Calculated properties

monoclinic LuLa4Sc3Si4 in C2/m, #12, uniaxial [001] strain of -1%
functional: PBEsol
electronic DOS in a window of about ±0.4 eV centered on the Fermi energy: 1.087 states/eV per atom
strain energy: 0.907 meV per atom
uniaxial stress (+ tensile, − compressive): -1.156 GPa

cubic Hf4Co7Ge6 in Im-3m, #229
functional: r2SCAN
remark: doubtful: the average over energy may be far from the value at the Fermi level itself, and can even change the other way
electronic DOS in a window of about ±0.4 eV centered on the Fermi energy: 0.391 states/eV per atom

orthorhombic ordered W0.6Mo0.4Si2 in Fmmm, #69, shear strain of +3.6% between the [100] and [001] directions
functional: PBEsol
electronic DOS in a window of about ±0.4 eV centered on the Fermi energy: 0.134 states/eV per atom
strain energy: 8.086 meV per atom
σ_shear: 5.460 GPa

tetragonal Pb2HfNbO6 in P4/mmm, #123, P4/mmm-type order, 33% pairs of dissimilar atoms
functional: AM05
electronic DOS in a window of about ±0.4 eV centered on the Fermi energy: 0.344 states/eV per atom